First-principles data

Q: What does PBEsol at r2SCAN's lattice give for the vacancy–fluorine complex (v_Si–Fᵢ) in 4H-SiC (4H polytype, charge state -2, point group Cs)?
A: The F-C bond distance at the defect site is 1.422 Å.

Q: What does r2SCAN+rVV10 give for an F atom (bonded to C of the surface) of reacted XeF2 (split into Xe (with no bond to the surface), CH3F (with CH3 from the slab, with no bond to the surface) and F (on Si)) on Si(111) with a full monolayer of CH₃ in on-top sites (0.87 nm⁻² coverage) (remark: other products may be lower)?
A: The F–C bond length to the surface is 1.39 Å and the height z (z = 0 at the top heavy atom of the adsorbate-free surface) is 2.6 Å.